Simulation summary

| formula | symmetry | system | theory | remark | overall reaction energy per atom removed [eV] |
|---|---|---|---|---|---|
| fluorinated m-HfO2(-111) with 18.3 F/nm² | - | reaction Hf* + 4 F* + 3 Hhfac(g) → Hf vacancy + HfF(hfac)3(g) + 3 HF(g) at a top Hf atom (originally bonded to 6 F; already out on the surface, 6.3 Å from its lattice site), in a rebuilt form of the surface, 1.31 nm² cell | RPBE//r2SCAN+rVV10 | r2SCAN+rVV10 missed its lab check on which materials etch; the surface has many rebuilt forms, and lower ones may exist; the surface is metastable, as it has a lower form | 1.72 |
| bulk GaF3 | R-3c | etch reaction GaF3(s) + DME(g) → GaF3(DME)(g) (DME = 1,2-dimethoxyethane) | RPBE//r2SCAN+rVV10 | only r2SCAN+rVV10 has a lab check's verdict | 0.46 |